1. MgVB<sub>3</sub> (space group Cmcm, #63): r²SCAN interband part of Im ε(ω) at a photon energy of 0.5 eV 20, interband part of Im ε(ω) at a photon energy of 0.75 eV 18, interband part of Im ε(ω) at a photon energy of 1 eV 22, interband part of Im ε(ω) at a photon energy of 1.25 eV 26, interband part of Im ε(ω) at a photon energy of 1.5 eV 26, interband part of Im ε(ω) at a photon energy of 2 eV 22
2. Ca3Mg2In9 (space group Immm): r²SCAN interband part of Im ε(ω) at a photon energy of 3 eV 13, interband part of Im ε(ω) at a photon energy of 5 eV 3.6
3. La<sub>8</sub>CSe<sub>4</sub>S<sub>3</sub> (space group R-3m, #166): r²SCAN+rVV10 interband part of Im ε(ω) at a photon energy of 0.5 eV 57, interband part of Im ε(ω) at a photon energy of 0.75 eV 36, interband part of Im ε(ω) at a photon energy of 1 eV 15, interband part of Im ε(ω) at a photon energy of 1.25 eV 6.2, interband part of Im ε(ω) at a photon energy of 1.5 eV 3.5, interband part of Im ε(ω) at a photon energy of 2 eV 2.8
4. Mg<sub>6</sub>AuGa<sub>5</sub> (space group Cmmm, #65): r²SCAN interband part of Im ε(ω) at a photon energy of 3 eV 15, interband part of Im ε(ω) at a photon energy of 5 eV 2.3
5. La2TiIr3P4 (space group P-4m2): r²SCAN interband part of Im ε(ω) at a photon energy of 3 eV 12, interband part of Im ε(ω) at a photon energy of 5 eV 11
6. Sc<sub>2</sub>HfNi<sub>3</sub> (space group Cmmm, #65): r²SCAN interband part of Im ε(ω) at a photon energy of 3 eV 12, interband part of Im ε(ω) at a photon energy of 5 eV 12
7. Ac<sub>2</sub>HgO<sub>2</sub> (space group I4/mmm, #139): r²SCAN+rVV10 interband part of Im ε(ω) at a photon energy of 0.5 eV 32, interband part of Im ε(ω) at a photon energy of 0.75 eV 15, interband part of Im ε(ω) at a photon energy of 1 eV 5.9, interband part of Im ε(ω) at a photon energy of 1.25 eV 2.6, interband part of Im ε(ω) at a photon energy of 1.5 eV 1.5, interband part of Im ε(ω) at a photon energy of 2 eV 0.73
8. Cu<sub>5</sub>Sb<sub>2</sub> (space group Ibam, #72): r²SCAN interband part of Im ε(ω) at a photon energy of 0.5 eV 73, interband part of Im ε(ω) at a photon energy of 0.75 eV 41, interband part of Im ε(ω) at a photon energy of 1 eV 31, interband part of Im ε(ω) at a photon energy of 1.25 eV 31, interband part of Im ε(ω) at a photon energy of 1.5 eV 22, interband part of Im ε(ω) at a photon energy of 2 eV 25
9. ScCu<sub>2</sub>Zn<sub>9</sub> (space group P6/mmm, #191): r²SCAN interband part of Im ε(ω) at a photon energy of 3 eV 19, interband part of Im ε(ω) at a photon energy of 5 eV 5.0
10. CaPd<sub>4</sub>As<sub>2</sub> (space group Cmmm, #65): r²SCAN interband part of Im ε(ω) at a photon energy of 0.5 eV 68, interband part of Im ε(ω) at a photon energy of 0.75 eV 46, interband part of Im ε(ω) at a photon energy of 1 eV 30, interband part of Im ε(ω) at a photon energy of 1.25 eV 23, interband part of Im ε(ω) at a photon energy of 1.5 eV 17, interband part of Im ε(ω) at a photon energy of 2 eV 13
11. Y<sub>2</sub>IrGa<sub>6</sub> (space group C2/m, #12): r²SCAN interband part of Im ε(ω) at a photon energy of 3 eV 18, interband part of Im ε(ω) at a photon energy of 5 eV 10
12. KMo<sub>3</sub>S<sub>3</sub> (space group P6<sub>3</sub>/m, #176): r²SCAN interband part of Im ε(ω) at a photon energy of 0.5 eV 0.00, interband part of Im ε(ω) at a photon energy of 0.75 eV 0.00, interband part of Im ε(ω) at a photon energy of 1 eV 0.00, interband part of Im ε(ω) at a photon energy of 1.25 eV 0.03, interband part of Im ε(ω) at a photon energy of 1.5 eV 1.2, interband part of Im ε(ω) at a photon energy of 2 eV 3.2
13. DyCo2Si2 (space group I4/mmm): r²SCAN interband part of Im ε(ω) at a photon energy of 0.5 eV 47, interband part of Im ε(ω) at a photon energy of 0.75 eV 46, interband part of Im ε(ω) at a photon energy of 1 eV 28, interband part of Im ε(ω) at a photon energy of 1.25 eV 21, interband part of Im ε(ω) at a photon energy of 1.5 eV 17, interband part of Im ε(ω) at a photon energy of 2 eV 13
14. HfOs2 (space group P63/mmc): r²SCAN interband part of Im ε(ω) at a photon energy of 0.5 eV 129, interband part of Im ε(ω) at a photon energy of 0.75 eV 76, interband part of Im ε(ω) at a photon energy of 1 eV 61, interband part of Im ε(ω) at a photon energy of 1.25 eV 52, interband part of Im ε(ω) at a photon energy of 1.5 eV 39, interband part of Im ε(ω) at a photon energy of 2 eV 34
15. NiPtO<sub>2</sub> (space group R-3m, #166): r²SCAN+U interband part of Im ε(ω) at a photon energy of 0.5 eV 23, interband part of Im ε(ω) at a photon energy of 0.75 eV 16, interband part of Im ε(ω) at a photon energy of 1 eV 9.1, interband part of Im ε(ω) at a photon energy of 1.25 eV 6.8, interband part of Im ε(ω) at a photon energy of 1.5 eV 5.6, interband part of Im ε(ω) at a photon energy of 2 eV 5.4
16. Hf<sub>8</sub>C<sub>3</sub>P<sub>2</sub>N<sub>3</sub> (space group P-3m1, #164): r²SCAN interband part of Im ε(ω) at a photon energy of 3 eV 8.5, interband part of Im ε(ω) at a photon energy of 5 eV 7.3
17. Ba<sub>2</sub>Mg<sub>3</sub>Pt<sub>2</sub> (space group C2/m, #12): r²SCAN interband part of Im ε(ω) at a photon energy of 3 eV 8.1, interband part of Im ε(ω) at a photon energy of 5 eV 4.1
18. Rh<sub>2</sub>ZrAl (space group Fm-3m, #225): r²SCAN interband part of Im ε(ω) at a photon energy of 0.5 eV 8.6, interband part of Im ε(ω) at a photon energy of 0.75 eV 14, interband part of Im ε(ω) at a photon energy of 1 eV 24, interband part of Im ε(ω) at a photon energy of 1.25 eV 23, interband part of Im ε(ω) at a photon energy of 1.5 eV 15, interband part of Im ε(ω) at a photon energy of 2 eV 13
19. LaScRh (space group P4/nmm, #129): r²SCAN interband part of Im ε(ω) at a photon energy of 3 eV 14, interband part of Im ε(ω) at a photon energy of 5 eV 8.6
20. CaRh<sub>2</sub>Si<sub>2</sub> (space group I4/mmm, #139): r²SCAN interband part of Im ε(ω) at a photon energy of 3 eV 11, interband part of Im ε(ω) at a photon energy of 5 eV 5.6
21. LaAg<sub>2</sub>Sn<sub>2</sub> (space group C2/m, #12): r²SCAN interband part of Im ε(ω) at a photon energy of 0.5 eV 39, interband part of Im ε(ω) at a photon energy of 0.75 eV 28, interband part of Im ε(ω) at a photon energy of 1 eV 26, interband part of Im ε(ω) at a photon energy of 1.25 eV 27, interband part of Im ε(ω) at a photon energy of 1.5 eV 26, interband part of Im ε(ω) at a photon energy of 2 eV 21
22. La<sub>2</sub>ZnIn (space group P4/mmm, #123): r²SCAN interband part of Im ε(ω) at a photon energy of 3 eV 11, interband part of Im ε(ω) at a photon energy of 5 eV 6.1
23. Sr<sub>2</sub>Au<sub>4</sub>GaSn<sub>3</sub> (space group P-4m2, #115): r²SCAN interband part of Im ε(ω) at a photon energy of 3 eV 9.5, interband part of Im ε(ω) at a photon energy of 5 eV 5.5
24. AgZn<sub>2</sub>Ga (space group R3m, #160): r²SCAN interband part of Im ε(ω) at a photon energy of 3 eV 10, interband part of Im ε(ω) at a photon energy of 5 eV 2.2